Computed values

According to HSE06, NaCl-type ThN(0 0 1) (thickness t = 12.8 Å) has a density of states within about 0.2 eV of the Fermi level of 0.369 states/eV per atom.

According to r²SCAN, a thin film exposing the (110) face of Ti-W-Zn compound Ti$_3$W$_2$Zn (thickness ≈ 9 Å, Hf substituted for the outermost Ti) has a density of states within about 0.2 eV of the Fermi level of 0.994 states/eV per atom.

According to HSE06, a thin film exposing the (0001) face of Ti-Zn compound TiZn$_3$ (thickness ≈ 8 Å, Cd substituted for the outermost Zn) has a density of states within about 0.2 eV of the Fermi level of 0.315 states/eV per atom, a spin polarisation near the Fermi level of 47.02 % and a largest spin moment on one atom of 1.648 μB.

At the r2SCAN+rVV10 level, the V-W-Pd compound VWPd$_4$ (P4/mmm) shows a density of states within about 0.2 eV of the Fermi level of 0.835 states/eV per atom.